Calculated properties

We ran HSE06 hybrid DFT on NaTlTe$_2$ [P$\bar{4}$m2] and found that its theoretical min. direct gap is 0.696 eV.